{"compound": "a-InGaZnO4 cooled at a rate of 3 × 10¹² K/s", "system": "Zn atom (bonded to 5 O at 1.95 to 2.31 Å), pristine, quenched model 5", "method": "r2SCAN", "remark": "such values missed their lab check; a learned potential made the glass", "quadrupole coupling C_Q of ⁶⁷Zn [MHz]": -15.4, "field-gradient asymmetry η": 0.35}
{"compound": "amorphous In-Zn oxide (In:Zn = 1:3)", "system": "Zn atom (bonded to 5 O at 2.01 to 2.28 Å), defect-free, quenched sample 4", "method": "r²SCAN with semicore states", "remark": "such values missed their lab check; a learned potential made the glass; the sign means little, as η is near 1", "quadrupole coupling C_Q of ⁶⁷Zn [MHz]": 15.1}
{"compound": "amorphous In-Zn mixed oxide with a molar In-to-Zn ratio of 1:5", "system": "Zn atom (bonded to 4 O at 1.92 to 2.10 Å), pristine, quenched model 1", "method": "LAK on r²SCAN geometries", "remark": "such values missed their lab check; a learned potential made the glass", "quadrupole coupling C_Q of ⁶⁷Zn [MHz]": 19.2}
{"compound": "In-Ga-Zn oxide (amorphous, 1:1:2 metal atomic ratio)", "system": "Zn atom (bonded to 4 O; 2.65 Å from the defect) at interstitial H (charge -1; as a hydroxyl; nearest metals Zn at 2.5 Å, Zn at 2.5 Å, Zn at 2.6 Å, Ga at 2.7 Å and In at 2.8 Å)", "method": "HSE06 on r²SCAN geometries", "remark": "such values missed their lab check; a learned potential made the glass; metals trap two of the electrons, and in HSE06 such forms are almost never as stable as charge +1; includes a lasting rearrangement of the glass; the sign means little, as η is near 1", "quadrupole coupling C_Q of ⁶⁷Zn [MHz]": 8.6}
{"compound": "In-Ga-Zn oxide (amorphous, 3:1:2 metal atomic ratio)", "system": "Zn atom (bonded to 4 O; 3.59 Å from the defect) at an O vacancy holding one H (charge -1; as H on metal; the missing O was bonded to 3 In; nearest metals In at 1.5 Å, In at 2.2 Å, Ga at 2.5 Å, In at 2.7 Å and In at 3.5 Å)", "method": "HSE06 on r²SCAN geometries", "remark": "such values missed their lab check; a learned potential made the glass; it may ionize in a larger cell; metals trap two of the electrons, and in HSE06 such forms are almost never as stable as charge +1; includes a lasting rearrangement of the glass", "quadrupole coupling C_Q of ⁶⁷Zn [MHz]": 15.1}
{"compound": "In-Ga-Zn oxide (amorphous, 2:1:2 metal atomic ratio)", "system": "Zn atom (bonded to 4 O; 3.95 Å from the defect) at an O vacancy holding one H (charge -1; as H on metal; the missing O was bonded to 1 In, 1 Ga and 1 Zn; nearest metals Ga at 1.8 Å, Zn at 2.0 Å, In at 2.5 Å, Zn at 3.0 Å and Zn at 3.3 Å)", "method": "LAK on r²SCAN geometries", "remark": "such values missed their lab check; a learned potential made the glass; it may ionize in a larger cell; metals trap two of the electrons, and in HSE06 such forms are almost never as stable as charge +1; includes a lasting rearrangement of the glass", "quadrupole coupling C_Q of ⁶⁷Zn [MHz]": 18.3}
{"compound": "In-Ga-Zn oxide (amorphous, 1:1:4 metal atomic ratio)", "system": "Zn atom (bonded to 3 O and 1 H; to 4 O without the defect; 1.74 Å from the defect) at an O vacancy holding one H (charge -1; as H on metal; the missing O was bonded to 1 Ga and 2 Zn; nearest metals Ga at 1.9 Å, Zn at 2.0 Å, Zn at 2.5 Å, Zn at 3.5 Å and Zn at 3.6 Å)", "method": "LAK on r²SCAN geometries", "remark": "such values missed their lab check; a learned potential made the glass; metals trap two of the electrons, and in HSE06 such forms are almost never as stable as charge +1; includes a lasting rearrangement of the glass", "quadrupole coupling C_Q of ⁶⁷Zn [MHz]": 16.2}
{"compound": "In-Ga-Zn oxide (amorphous, 2:1:3 metal atomic ratio)", "system": "Zn atom (bonded to 4 O; to 3 O without the defect; 2.67 Å from the defect) at interstitial H (charge +1; as a hydroxyl; nearest metals Zn at 2.3 Å, Zn at 2.3 Å, Zn at 2.7 Å, Zn at 2.7 Å and Ga at 2.8 Å)", "method": "HSE06 on r²SCAN geometries", "remark": "such values missed their lab check; a learned potential made the glass", "quadrupole coupling C_Q of ⁶⁷Zn [MHz]": 36.1}
{"compound": "In-Ga-Zn oxide (amorphous, 5:1:6 metal atomic ratio)", "system": "Zn atom (bonded to 4 O; 3.57 Å from the defect) at an O vacancy holding one H (charge +1; as H on metal; the missing O was bonded to 1 In, 1 Ga and 2 Zn; nearest metals Ga at 1.8 Å, Zn at 2.0 Å, In at 2.1 Å, Zn at 2.7 Å and Zn at 3.0 Å)", "method": "r2SCAN", "remark": "such values missed their lab check; a learned potential made the glass", "quadrupole coupling C_Q of ⁶⁷Zn [MHz]": 8.4, "field-gradient asymmetry η": 0.58}
{"compound": "amorphous In-Zn mixed oxide with a molar In-to-Zn ratio of 5:1", "system": "Zn atom (bonded to 4 O; 3.66 Å from the defect) at an O vacancy holding two H (charge 0; as two H on metals; the missing O was bonded to 4 In and 1 Zn; nearest metals Zn at 1.7 Å, In at 2.4 Å, In at 2.6 Å, In at 2.7 Å and In at 2.7 Å)", "method": "HSE06 on r²SCAN geometries", "remark": "such values missed their lab check; a learned potential made the glass", "quadrupole coupling C_Q of ⁶⁷Zn [MHz]": 19.7}
{"compound": "In-Ga-Zn oxide (amorphous, 5:1:3 metal atomic ratio)", "system": "Zn atom (bonded to 4 O; to 5 O without the defect; 3.29 Å from the defect) at interstitial H (charge -1; as a hydroxyl; nearest metals Ga at 2.4 Å, Ga at 2.6 Å, Zn at 2.6 Å, In at 2.7 Å and In at 2.8 Å)", "method": "LAK on r²SCAN geometries", "remark": "such values missed their lab check; a learned potential made the glass; it may ionize in a larger cell; metals trap two of the electrons, and in HSE06 such forms are almost never as stable as charge +1; includes a lasting rearrangement of the glass", "quadrupole coupling C_Q of ⁶⁷Zn [MHz]": -15.4}
{"compound": "In-Ga-Zn oxide (amorphous, 1:3:6 metal atomic ratio)", "system": "Zn atom (bonded to 4 O; 3.17 Å from the defect) at interstitial H (charge +1; as a hydroxyl; nearest metals Zn at 2.4 Å, Zn at 2.5 Å, Zn at 2.6 Å, Zn at 2.8 Å and Zn at 2.9 Å)", "method": "LAK on r²SCAN geometries", "remark": "such values missed their lab check; a learned potential made the glass; includes a lasting rearrangement of the glass", "quadrupole coupling C_Q of ⁶⁷Zn [MHz]": 32.3}
{"compound": "amorphous In-Ga-Zn oxide (In:Ga:Zn = 4:2:3)", "system": "Zn atom (bonded to 4 O; 3.91 Å from the defect) at an O vacancy holding two H (charge +2; as one H on metal and a hydroxyl; the missing O was bonded to 2 In and 2 Ga; nearest metals Ga at 1.8 Å, Ga at 2.2 Å, In at 2.4 Å, In at 2.5 Å and Zn at 3.5 Å)", "method": "LAK on r²SCAN geometries", "remark": "such values missed their lab check; a learned potential made the glass", "quadrupole coupling C_Q of ⁶⁷Zn [MHz]": 6.2}